Calculated properties

RbNaCdO2 (space group C2/c) was studied in DFT (PBEsol), where its mean interatomic distance between rubidium and its 10 nearest neighbouring atoms equals 3.154 angstrom.